Calculated properties

crystal & space group & system & theory & result \\
\hline
InSr$_3$O & Pm-3m & - & LAK & density of states within about 0.2 eV of the Fermi level 0.776 states/eV per atom \\
Ga$_2$VTa & Amm2 & (001) plane strained biaxially by +0.8% & MS-PBEl & density of states within about 0.2 eV of the Fermi level 0.336 states/eV per atom; mean Fermi velocity 3.475 10⁵ m/s; energy relative to the unstrained cell 2.442 meV/atom; mean in-plane stress, positive in tension 2.280 GPa \\